- arsenic (As) [I4/mmm, tetragonal]: DFT (PBE) crystal density 5.96 g/cm^3, signed distance to the hull of all other phases (positive above) 193 meV/atom, cohesive energy 2.78 eV atom⁻¹, total DOS at the Fermi energy 0.50 per eV per atom [observed: As (R-3m): cohesive energy = 3 eV per atom; As (phase not stated): density = 5.72 g/cm³ (293 K, one allotrope, not named)]
- cobalt oxyhydroxide (CoO(OH)) [Pna2_1, orthorhombic], nonmagnetic calculation: r²SCAN+rVV10 crystal density 5.66 g/cm^3, cohesive energy 4.54 eV atom⁻¹ [observed: CoO(OH) (R-3m): density = 4.72 g/cm³]
- Li2YTl [Fm-3m, cubic]: r2SCAN meta-GGA crystal density 6.44 g/cm^3, signed distance to the hull of all other phases (positive above) -7 meV/atom, cohesive energy 2.66 eV atom⁻¹, total DOS at the Fermi energy 0.20 per eV per atom
- copper indium telluride (CuInTe2) [I-42d, tetragonal]: r²SCAN+rVV10 crystal density 6.04 g/cm^3, signed distance to the hull of all other phases (positive above) -27 meV/atom, cohesive energy 3.28 eV atom⁻¹ [observed: density = 6.1 g/cm³ (chalcopyrite), cohesive energy = 2.78 eV per atom (heat of atomization)]
- Rb2PtS2 [Immm]: r²SCAN+rVV10 crystal density 5.54 g/cm^3, signed distance to the hull of all other phases (positive above) -117 meV/atom, cohesive energy 3.89 eV atom⁻¹
- beta-silver cadmium iodide [I-4, tetragonal]: DFT (PBE) crystal density 4.97 g/cm^3, signed distance to the hull of all other phases (positive above) -2 meV/atom, cohesive energy 2.00 eV atom⁻¹
- tin monoxide (SnO) [R-3, rhombohedral]: DFT (PBE) crystal density 4.86 g/cm^3, signed distance to the hull of all other phases (positive above) 45 meV/atom, cohesive energy 4.36 eV atom⁻¹ [observed: SnO (P4/nmm): cohesive energy = 837.1 kJ/mol (enthalpy of atomisation at 298.15 K); SnO (tetragonal, PbO (red) type, P4/nmm): density = 6.25 g/cm³]
- chromium arsenate (CrAsO4) [P2_1/c, monoclinic]: r2SCAN meta-GGA crystal density 5.55 g/cm^3, signed distance to the hull of all other phases (positive above) -36 meV/atom, cohesive energy 4.75 eV atom⁻¹
- KLaO2 [R-3m, rhombohedral]: r²SCAN+rVV10 crystal density 4.76 g/cm^3, signed distance to the hull of all other phases (positive above) -115 meV/atom, cohesive energy 5.62 eV atom⁻¹ [observed: density = 4.72 g/cm³ (α-NaFeO2 type, X-ray density)]
- TlBeBr4 [P-3, trigonal]: r²SCAN+rVV10 crystal density 5.31 g/cm^3, signed distance to the hull of all other phases (positive above) 34 meV/atom, cohesive energy 2.92 eV atom⁻¹
- Cs2MnSnTe4 [I-42m, tetragonal]: r2SCAN meta-GGA crystal density 4.95 g/cm^3, signed distance to the hull of all other phases (positive above) 16 meV/atom, cohesive energy 2.94 eV atom⁻¹
- Na6PdI6Br2 [Fm-3m, cubic]: r²SCAN+rVV10 crystal density 4.08 g/cm^3, signed distance to the hull of all other phases (positive above) 58 meV/atom, cohesive energy 2.79 eV atom⁻¹
- Mn2PtAg5B2 [Pmmn]: r2SCAN meta-GGA crystal density 10.49 g/cm^3, signed distance to the hull of all other phases (positive above) 54 meV/atom, cohesive energy 4.09 eV atom⁻¹, total DOS at the Fermi energy 0.35 per eV per atom
- KLi2BSe3 [P2_1/m, monoclinic]: DFT (PBE) crystal density 2.49 g/cm^3, signed distance to the hull of all other phases (positive above) 57 meV/atom, cohesive energy 3.46 eV atom⁻¹
- LiMn2FeO4 [Pmn2_1, orthorhombic]: r²SCAN+U crystal density 4.04 g/cm^3, signed distance to the hull of all other phases (positive above) 4 meV/atom
- Sc4Ni3Ge4 [C2/m]: r2SCAN meta-GGA crystal density 6.06 g/cm^3, signed distance to the hull of all other phases (positive above) 63 meV/atom, cohesive energy 4.94 eV atom⁻¹, total DOS at the Fermi energy 0.53 per eV per atom
- La2OS2 [P2_1/c, monoclinic]: r2SCAN meta-GGA crystal density 5.22 g/cm^3, signed distance to the hull of all other phases (positive above) -2 meV/atom, cohesive energy 6.32 eV atom⁻¹
- RbSbO3 [R-3]: r²SCAN+rVV10 crystal density 5.19 g/cm^3, cohesive energy 4.23 eV atom⁻¹
- Mg4V2O9 [P-1, triclinic], nonmagnetic calculation: r2SCAN meta-GGA crystal density 3.63 g/cm^3, cohesive energy 5.46 eV atom⁻¹
- La3YO6 [P3m1, trigonal]: r2SCAN meta-GGA crystal density 6.36 g/cm^3, signed distance to the hull of all other phases (positive above) 38 meV/atom, cohesive energy 6.98 eV atom⁻¹
- delafossite AgTaN2: r2SCAN meta-GGA crystal density 9.79 g/cm^3, signed distance to the hull of all other phases (positive above) 232 meV/atom, cohesive energy 5.72 eV atom⁻¹
- MnInAlSe4 [I-4, tetragonal]: r²SCAN+rVV10 crystal density 4.60 g/cm^3, signed distance to the hull of all other phases (positive above) 1 meV/atom, cohesive energy 3.82 eV atom⁻¹
- Cs4Ag2Te3 [Cmcm]: r2SCAN meta-GGA crystal density 4.61 g/cm^3, signed distance to the hull of all other phases (positive above) 82 meV/atom, cohesive energy 2.53 eV atom⁻¹
- silver bismuthate (AgBiO3) [R-3, rhombohedral]: DFT (PBE) crystal density 7.89 g/cm^3, signed distance to the hull of all other phases (positive above) 83 meV/atom, cohesive energy 3.45 eV atom⁻¹, total DOS at the Fermi energy 0.23 per eV per atom [observed: density = 8.18 g/cm³ (ilmenite-type, 296 K, from unit cell, neutron powder diffraction)]
- niobium nitride (NbN) [P-6m2, hexagonal]: r2SCAN meta-GGA crystal density 7.77 g/cm^3, signed distance to the hull of all other phases (positive above) 71 meV/atom, cohesive energy 6.88 eV atom⁻¹, total DOS at the Fermi energy 0.16 per eV per atom [observed: NbN (phase not stated): density = 8.4 g/cm³ (298 K), cohesive energy = 7.51 eV per atom]
- K2PtAt6 [I4/mmm, tetragonal]: r²SCAN+rVV10 crystal density 7.01 g/cm^3, signed distance to the hull of all other phases (positive above) 28 meV/atom, total DOS at the Fermi energy 0.13 per eV per atom
- Li5Al2Cr3O10 [P-1, triclinic]: DFT (PBE) crystal density 3.89 g/cm^3, signed distance to the hull of all other phases (positive above) 14 meV/atom, cohesive energy 5.24 eV atom⁻¹
- Sr2LaI7 [P2_1/m, monoclinic]: r²SCAN+rVV10 crystal density 4.42 g/cm^3, signed distance to the hull of all other phases (positive above) 66 meV/atom, cohesive energy 3.64 eV atom⁻¹
- LaMg2Ni7B2 [R-3m, rhombohedral]: r2SCAN meta-GGA crystal density 6.80 g/cm^3, signed distance to the hull of all other phases (positive above) 23 meV/atom, cohesive energy 4.68 eV atom⁻¹, total DOS at the Fermi energy 0.48 per eV per atom
- ScMn6Ga2Ge4 [P6/mmm]: DFT (PBE) crystal density 7.24 g/cm^3, signed distance to the hull of all other phases (positive above) 20 meV/atom, cohesive energy 3.93 eV atom⁻¹, total DOS at the Fermi energy 0.71 per eV per atom
- Tl3SbS3 [R3m, rhombohedral]: r²SCAN+rVV10 crystal density 7.06 g/cm^3, signed distance to the hull of all other phases (positive above) 55 meV/atom, cohesive energy 3.10 eV atom⁻¹
- CsPtPb4 [I4/mcm, tetragonal]: r2SCAN meta-GGA crystal density 9.03 g/cm^3, signed distance to the hull of all other phases (positive above) 15 meV/atom, cohesive energy 3.22 eV atom⁻¹, total DOS at the Fermi energy 0.57 per eV per atom